[r2SCAN meta-GGA] near-interfacial V_O in an amorphous ZrO2/Al2O3 bilayer, both layers amorphous, 0.1 Å deep in the a-Al2O3 layer measured from interface 1, bonded to 1 Al and 2 Zr (remark: one site in one model; one charge is only metastable; the glass itself may hold the carrier; the same calculation in HSE06 missed its lab check): (-1/-2) charge transition level above the a-ZrO2 VBM = 4.25 eV